β-P4S5 by r²SCAN+rVV10 => calculated band-gap energy 2.48 eV
ZrTiGeH (I4/mmm) by DFT (r2SCAN) => calculated band-gap energy 0.00 eV
HoO4I (Pca21) by DD-r²SCANH (remark: 4f levels left out) => calculated band-gap energy 4.78 eV
CaCuBO3 (P21/m) by hybrid DFT (HSE06) => calculated band-gap energy 2.91 eV